Simulation summary

crystal  symmetry  case  method  γ_surf [J m-2]
Sc₂Zr₅O₁₃  R3, no. 146  (0001) surface  r²SCAN  1.08
MgAlSi  Pnma  (001) surface  r²SCAN  0.72
Zr₄Pt₂N  Fd3̄m, no. 227  (110) surface  r2SCAN+rVV10  2.46
MoNi₈  I4/mmm, no. 139  (110) surface  r²SCAN  2.38